Simulation summary

V_O + N near the interface of a-Al2O3 on bixbyite In2O3(001), located in bixbyite-type In2O3 at a distance of 7.3 Å from interface 1 | TASK (remark: one site in one model; a metastable level in HSE06; the defect moves or rebonds away from this site; includes a wider rearrangement of the stack; an unsure charge correction; the same calculation in HSE06 missed its lab check) | +4/+3 ionization level above the VBM of bixbyite In2O3: 0.49 eV